Computed values

When a defect pair of O-site N and O-site N in IGZO (space group No. 10) (Ga and Zn arranged in rows, defect of C1 symmetry in the -1 charge state) is calculated with HSE06 at r²SCAN's lattice, the mean distance from N to 2 Ga neighbours (for the defect's N with the shorter distance to its nearest Ga) is 1.865 Å and the mean distance from N to 2 Ga neighbours (for the defect's N with the longer distance to its nearest Ga) is 1.923 Å.